Calculated properties

| formula | space group | method | density [g/cm³] | energy above the lowest-energy combination of other phases [meV/atom] | atomization energy per atom [eV per atom] | D(EF) [per eV per atom] |
|---|---|---|---|---|---|---|
| Zr2Si2SbTe | P4mm | r2SCAN meta-GGA | 6.53 | 47 | 4.98 | 0.28 |